DFT results

- PuEr₂Cs₃S₆ (C2/m, #12): r2SCAN+rVV10 shifted to the HSE06 gap refractive index n for 589 nm light polarised almost normal to the a–b plane 2.12, refractive index n at 6° from [100] (λ = 589 nm) 2.23, refractive index n along [010] at λ = 589 nm 2.23
- PuLiH₂Cl₈ (P1̄, #2): r2SCAN+rVV10 valence-band separation Ev1 − Ev2 within the VBM spin channel 0.00 eV
- C28H26N4O8 (P-1): r2SCAN+rVV10 shifted to the HSE06 gap long-wavelength refractive index 1.76, high-frequency dielectric constant ε∞ 3.09, optical constant n at 589 nm 1.80, birefringence Δn at long wavelengths 0.397, refractive-index anisotropy at 589 nm 0.446, reciprocal dispersive power 25
- PaCrYO₆ (P312, #149): r2SCAN yttrium 4d occupation number per atom 1.2, Y 4d-band center vs. VBM (occupied states) -3.28 eV, chromium 3d occupation number per atom 3.9, Cr 3d-band center vs. VBM (occupied states) -2.88 eV, protactinium 6d occupation number per atom 1.5, Pa 6d-band center vs. VBM (occupied states) -3.68 eV
- Mo₄VSi₃ (I4/mcm, #140): r2SCAN bare intraband plasma frequency ħω_p 3.08 eV, lowest principal unscreened plasma frequency 2.99 eV, ħω of the lowest plasmon 22.10 eV, solar absorptance αs (opaque) 39 %, VLT (10 nm film) 20 %, energy width ΔE of the hyperbolic window 0.00 eV
- PbCaSrCl₆ (P4₂nm, #102): r2SCAN+rVV10 convex hull distance ΔE_hull 61 meV per atom, cohesive energy 4.02 eV atom⁻¹, density 3.23 g cm⁻³, SOC-corrected formation energy -2.305 eV atom⁻¹
- SnZn₂AgSr (Imm2, #44): r2SCAN volume per atom 23 Å^3/atom
- Sn₂MgF₆ (P2₁/c, #14): r2SCAN electron effective mass m* 1.20 m₀
- Sn₄Ni₁₅Cr (P4/mmm, #123): r2SCAN volume per atom 12 Å^3/atom
- HfTa4B6 (Cmmm): r2SCAN elastic stiffness C11 595 GPa, elastic stiffness C12 119 GPa, elastic stiffness C13 173 GPa, elastic stiffness C22 610 GPa, elastic stiffness C23 154 GPa, elastic stiffness C33 522 GPa
- rhombohedral moly disulfide: r2SCAN+rVV10 shifted to the HSE06 gap computed excess of the optical onset over the energy gap 0.72 eV, energy at which direct absorption first reaches 10 per micrometre 2.15 eV, direct absorption coefficient at 589 nm 0.00 per μm, ideal solar conversion efficiency of a 0.5 micron thick PV cell without phonon-assisted absorption 11.8 %
- CsZn5Cl11 (C2/m): r2SCAN+rVV10 shortest Zn–Cl bond length 2.23 Å, shortest Cs–Cl bond length 3.59 Å